First-principles data

Experimentally, CdSnP2 (chalcopyrite, I-42d) has an electron affinity of 4.41 eV. Calculations on the (11-20) surface of cadmium tin phosphide CdSnP<sub>2</sub> (#160) (4.2 Å film) with DFT-PBE yield an EA of 4.2 eV.
When V2O5 (Pmmn) is measured, the electron affinity is 6.46 eV. Calculations on a two-dimensional (2D) nanosheet of shcherbinaite (V<sub>2</sub>O<sub>5</sub>) (2 layers) with PBE+D3(BJ) yield an EA of 6.8 eV.